Calculated properties

[r²SCAN + T-matrix and Boltzmann transport] cubic BN in F-43m, Cr interstitial defect (Cr_i), neutral (remark: this method missed its lab check; may not be converged in the phonon mesh; rough, as an atom is too loosely held to be harmonic): phononic thermal conductivity at 300 K with 1 × 10¹⁷ defects per cubic centimeter = 806 W/mK, phononic thermal conductivity at 300 K with 1 × 10¹⁸ defects per cubic centimeter = 758 W/mK, phononic thermal conductivity at 300 K with 1 × 10¹⁹ defects per cubic centimetre = 513 W/mK, kph (300 K, defect conc. 1e20 cm⁻³) = 155 W/mK
[r²SCAN + T-matrix and Boltzmann transport] 4H-SiC in P63mc, Na on the C site (Na_C), 4H polytype, hexagonal (h) C site, charge +2, 1 unpaired electron, Na relaxed off the site, like an interstitial beside a vacancy, no free-carrier scattering, averaged over directions (remark: this method missed its lab check on dopants that give free carriers; the defect's scattering is probably a little low; leaves out scattering by the defect's spin or reorientation; may not be converged in the phonon mesh; rough, as it's largely extrapolated to long waves): 300 K lattice thermal conductivity at a defect density of 1E21 cm-3 = 52.8 W/mK
[PBEsol (partly with r²SCAN force constants) + T-matrix and Boltzmann transport] alpha-Ga2O3 in R-3c, S on O's site, neutral, 1e20 defects/cm³, averaged over directions (remark: the same calculation in r2SCAN missed its lab check): κL (300 K, boundary MFP 20 nm) = 5.24 W/mK, κL (300 K, boundary MFP 100 nm) = 7.89 W/mK, κL (300 K, boundary MFP 1000 nm) = 11.5 W/mK
[PBEsol (partly with r²SCAN force constants) + T-matrix and Boltzmann transport] rhombohedral GaInZnO4 in R3m, Fe on the In site (Fe_In), ordered model, charge +1, 4 unpaired electrons, no free-carrier scattering, 1e20 defects/cm³, averaged over directions (remark: the same calculation in r2SCAN missed its lab check on dopants that give free carriers; the defect's scattering is probably a little low; leaves out scattering by the defect's spin or reorientation; the change in the bonds probably reaches beyond the atoms calculated; the real, disordered material conducts heat much less well): κL (300 K, defect IFC perturbation only) = 17.4 W/mK
[r²SCAN + T-matrix and Boltzmann transport] zincblende GaAs in F-43m, B interstitial defect (B_i), charge -1, no free-carrier scattering, 1e20 defects/cm³ (remark: this method missed its lab check on dopants that give free carriers; the defect's scattering is probably a little low): lattice thermal conductivity κL at 300 K with the defect modeled as a massless force-constant perturbation = 15.5 W/mK
[PBEsol (partly with r²SCAN force constants) + T-matrix and Boltzmann transport] wurtzite GaN in P63mc, interstitial Zn, neutral, 1e20 defects/cm³, averaged over directions (remark: the same calculation in r2SCAN missed its lab check): lattice thermal conductivity κL at 300 K with the defect modeled as a massless force-constant perturbation = 109 W/mK
[HSE06 (partly with r²SCAN force constants) + T-matrix and Boltzmann transport] wurtzite ZnO in P63mc, interstitial Ni, charge +2, 2 unpaired electrons, no free-carrier scattering, 1e20 defects/cm³, averaged over directions (remark: the same calculation in r2SCAN missed its lab check on dopants that give free carriers; the defect's scattering is probably a little low; leaves out scattering by the defect's spin or reorientation): κL (300 K, boundary MFP 20 nm) = 8.15 W/mK, κL (300 K, boundary MFP 100 nm) = 14.0 W/mK, κL (300 K, boundary MFP 1000 nm) = 22.8 W/mK
[PBEsol (partly with r²SCAN force constants) + T-matrix and Boltzmann transport] m-HfO2, N on the O site (N_O), threefold O site, charge +4, 1 unpaired electron, N relaxed off the site, like an interstitial beside a vacancy, no free-carrier scattering, 1e20 defects/cm³, averaged over directions (remark: the same calculation in r2SCAN missed its lab check on dopants that give free carriers; the defect's scattering is probably a little low; leaves out scattering by the defect's spin or reorientation; the host's anharmonic force constants fit less well than usual): κL (300 K, defect IFC perturbation only) = 9.52 W/mK
[PBEsol (partly with r²SCAN force constants) + T-matrix and Boltzmann transport] wurtzite AlN in P63mc, Ir on the Al site (Ir_Al), charge -1, 3 unpaired electrons, no free-carrier scattering, 1e20 defects/cm³ (remark: the same calculation in r2SCAN missed its lab check on dopants that give free carriers; the defect's scattering is probably a little low; leaves out scattering by the defect's spin or reorientation): in-plane (⊥ c) lattice thermal conductivity at 300 K = 98.2 W/mK, lattice contribution to the thermal conductivity in the c direction at 300 K = 109 W/mK
[r²SCAN + T-matrix and Boltzmann transport] β-Si3N4, Zn interstitial defect (Zn_i), neutral, averaged over directions (remark: this method missed its lab check; this method makes the pure crystal's conductivity far too high; rough, as an atom is too loosely held to be harmonic): phononic thermal conductivity at 300 K with 1 × 10¹⁷ defects per cubic centimeter = 205 W/mK, phononic thermal conductivity at 300 K with 1 × 10¹⁸ defects per cubic centimeter = 202 W/mK, phononic thermal conductivity at 300 K with 1 × 10¹⁹ defects per cubic centimetre = 184 W/mK, kph (300 K, defect conc. 1e20 cm⁻³) = 117 W/mK, 300 K lattice thermal conductivity at a defect density of 1E21 cm-3 = 43.8 W/mK
[HSE06 (partly with r²SCAN force constants) + T-matrix and Boltzmann transport] bixbyite In2O3 in Ia-3, Er on In's site, C2-symmetric In site, charge +2, no free-carrier scattering, 1e20 defects/cm³ (remark: the same calculation in r2SCAN missed its lab check on dopants that give free carriers; the defect's scattering is probably a little low): κL (300 K, boundary MFP 20 nm) = 3.29 W/mK, κL (300 K, boundary MFP 100 nm) = 5.19 W/mK, κL (300 K, boundary MFP 1000 nm) = 8.53 W/mK
[HSE06 (partly with r²SCAN force constants) + T-matrix and Boltzmann transport] cassiterite (SnO2), Li interstitial defect (Li_i), charge +1, no free-carrier scattering, 1e20 defects/cm³ (remark: the same calculation in r2SCAN missed its lab check on dopants that give free carriers; the defect's scattering is probably a little low): in-plane (⊥ c) lattice thermal conductivity at 300 K = 34.3 W/mK, lattice contribution to the thermal conductivity in the c direction at 300 K = 53.2 W/mK
[PBEsol (partly with r²SCAN force constants) + T-matrix and Boltzmann transport] zinc-blende InAs in F-43m, La on In's site, neutral, 1e20 defects/cm³ (remark: the same calculation in r2SCAN missed its lab check; from a small supercell, whose images affect the defect strongly; the host's gap nearly or wholly closes in this functional): κL (300 K, boundary MFP 20 nm) = 2.42 W/mK, κL (300 K, boundary MFP 100 nm) = 4.09 W/mK, κL (300 K, boundary MFP 1000 nm) = 5.98 W/mK
[HSE06 (partly with r²SCAN force constants) + T-matrix and Boltzmann transport] alpha-Al2O3, Fe interstitial defect (Fe_i), charge +1, 3 unpaired electrons, no free-carrier scattering, 1e20 defects/cm³, averaged over directions (remark: the same calculation in r2SCAN missed its lab check on dopants that give free carriers; the defect's scattering is probably a little low; leaves out scattering by the defect's spin or reorientation): lattice thermal conductivity κL at 300 K with the defect modeled as a massless force-constant perturbation = 28.0 W/mK
[HSE06 (partly with r²SCAN force constants) + T-matrix and Boltzmann transport] zincblende GeSi, O on the Ge site (O_Ge), ordered model, charge -1, 1 unpaired electron, O relaxed off the site, like an interstitial beside a vacancy, no free-carrier scattering, 1e20 defects/cm³ (remark: the same calculation in r2SCAN missed its lab check on dopants that give free carriers; leaves out scattering by the defect's spin or reorientation; from a small supercell, whose images affect the defect strongly; the real, disordered material conducts heat much less well): κL (300 K, boundary MFP 20 nm) = 6.68 W/mK, κL (300 K, boundary MFP 100 nm) = 11.6 W/mK, κL (300 K, boundary MFP 1000 nm) = 18.3 W/mK
[PBEsol (partly with r²SCAN force constants) + T-matrix and Boltzmann transport] cubic ZnSe, As on the Zn site (As_Zn), charge +1, no free-carrier scattering, 1e20 defects/cm³ (remark: the same calculation in r2SCAN missed its lab check on dopants that give free carriers; the defect's scattering is probably a little low; from a small supercell, whose images affect the defect strongly): κL (300 K, boundary MFP 20 nm) = 3.13 W/mK, κL (300 K, boundary MFP 100 nm) = 5.49 W/mK, κL (300 K, boundary MFP 1000 nm) = 8.43 W/mK
[r²SCAN + T-matrix and Boltzmann transport] Ge-I, Nb on a lattice site (Nb_Ge), charge +1, Nb relaxed off the site, like an interstitial beside a vacancy, no free-carrier scattering (remark: this method missed its lab check on dopants that give free carriers; rough, as its electronic state depends on the k-points): phononic thermal conductivity at 300 K with 1 × 10¹⁷ defects per cubic centimeter = 60.3 W/mK, phononic thermal conductivity at 300 K with 1 × 10¹⁸ defects per cubic centimeter = 59.1 W/mK, phononic thermal conductivity at 300 K with 1 × 10¹⁹ defects per cubic centimetre = 51.0 W/mK, kph (300 K, defect conc. 1e20 cm⁻³) = 29.2 W/mK
[PBEsol (partly with r²SCAN force constants) + T-matrix and Boltzmann transport] zinc-blende GaSb in F-43m, Er on Ga's site, neutral, Er relaxed off the site, like an interstitial beside a vacancy, 1e20 defects/cm³ (remark: the same calculation in r2SCAN missed its lab check; from a small supercell, whose images affect the defect strongly; the host's gap nearly or wholly closes in this functional): lattice thermal conductivity at 300 K with defect scattering from the mass difference only = 19.3 W/mK, κL (300 K, defect IFC perturbation only) = 9.76 W/mK
[HSE06 (partly with r²SCAN force constants) + T-matrix and Boltzmann transport] monoclinic ZrO2 in P21/c, H on O's site, threefold O site, charge -1, no free-carrier scattering, 1e20 defects/cm³, axes a < b < c (remark: the same calculation in r2SCAN missed its lab check on dopants that give free carriers; the defect's scattering is probably a little low; the change in the bonds probably reaches beyond the atoms calculated; the host's anharmonic force constants fit less well than usual): lattice thermal conductivity along the a axis at 300 K = 9.35 W/mK, lattice thermal conductivity along the b axis at 300 K = 9.81 W/mK, lattice thermal conductivity perpendicular to the ab plane at 300 K = 8.19 W/mK
[PBEsol (partly with r²SCAN force constants) + T-matrix and Boltzmann transport] cubic C in Fd-3m, Cu interstitial defect (Cu_i), charge -2, 1 unpaired electron, no free-carrier scattering (remark: the same calculation in r2SCAN missed its lab check on dopants that give free carriers; leaves out scattering by the defect's spin or reorientation; from a small supercell, whose images affect the defect strongly): phononic thermal conductivity at 300 K with 1 × 10¹⁷ defects per cubic centimeter = 2250 W/mK, phononic thermal conductivity at 300 K with 1 × 10¹⁸ defects per cubic centimeter = 1990 W/mK, phononic thermal conductivity at 300 K with 1 × 10¹⁹ defects per cubic centimetre = 1150 W/mK, kph (300 K, defect conc. 1e20 cm⁻³) = 316 W/mK
[HSE06 (partly with r²SCAN force constants) + T-matrix and Boltzmann transport] zincblende ZnTe, H interstitial defect (H_i), charge -1, no free-carrier scattering, 1e20 defects/cm³ (remark: the same calculation in r2SCAN missed its lab check on dopants that give free carriers; the defect's scattering is probably a little low; rough, as an atom is too loosely held to be harmonic): lattice thermal conductivity κL at 300 K with the defect modeled as a massless force-constant perturbation = 6.81 W/mK
[HSE06 (partly with r²SCAN force constants) + T-matrix and Boltzmann transport] cubic AlP, Cr on the Al site (Cr_Al), charge +1, 2 unpaired electrons, no free-carrier scattering, 1e20 defects/cm³ (remark: the same calculation in r2SCAN missed its lab check on dopants that give free carriers; the defect's scattering is probably a little low; leaves out scattering by the defect's spin or reorientation): κL (300 K, defect IFC perturbation only) = 76.9 W/mK
[HSE06 (partly with r²SCAN force constants) + T-matrix and Boltzmann transport] zinc-blende InP in F-43m, interstitial C, charge +2, no free-carrier scattering (remark: the same calculation in r2SCAN missed its lab check on dopants that give free carriers; the defect's scattering is probably a little low; rough, as it's largely extrapolated to long waves; from a small supercell, whose images affect the defect strongly): 300 K lattice thermal conductivity at a defect density of 1E21 cm-3 = 6.41 W/mK
[r²SCAN + T-matrix and Boltzmann transport] rutile GeO2 in P42/mnm, B interstitial defect (B_i), charge +3, no free-carrier scattering, 1e20 defects/cm³, averaged over directions (remark: this method missed its lab check on dopants that give free carriers; the defect's scattering is probably a little low): κL (300 K, boundary MFP 20 nm) = 12.0 W/mK, κL (300 K, boundary MFP 100 nm) = 19.5 W/mK, κL (300 K, boundary MFP 1000 nm) = 29.1 W/mK